Calculated properties

Formula & Symmetry & Case & Method & Remark & Transverse orbital magnetoresistance Δρ/ρ (averaged over three axes, with field times mean free path at 100 T nm) [%] & Transverse orbital magnetoresistance Δρ/ρ (averaged over three axes, with field times mean free path at 1000 T nm) [%] & Longitudinal orbital magnetoresistance Δρ/ρ (averaged over three axes, with field times mean free path at 100 T nm) [%] & Longitudinal orbital magnetoresistance Δρ/ρ (averaged over three axes, with field times mean free path at 1000 T nm) [%] \\
\hline
TaMo2B2 & P4/mbm & r2SCAN structure & r2SCAN + Boltzmann transport with a constant mean free path & not checked against measurements & 1.6 & 30 & 0.80 & 14 \\